First-principles data

tetragonal La4ZnCdAs8 (space group No. 121), +1% strain applied along the [100] axis
functional: PET-OMat-S (machine-learned potential)
E_strain: 0.819 meV atom⁻¹
longitudinal stress in uniaxial tension (+) or compression (−): 1.023 GPa

cubic CrAg3Te4 (space group No. 215)
functional: HSE06
largest local magnetic moment (spin contribution): 3.098 μ_B

tetragonal HfTi4N5 (space group No. 139), uniaxial [110] strain of +2.25%, laterally clamped
functional: HSE06
calculated bandgap: 0.00 eV

Cd3SbI3 (space group Pm)
functional: LAK
remark: doubtful: it includes the strain energy of another functional's geometry
E_f: -0.69 eV per atom